crystal; space group; functional; magnetic moment per atom [μB per atom]
NbMnNi2; I4/mmm; r²SCAN+rVV10; 0.69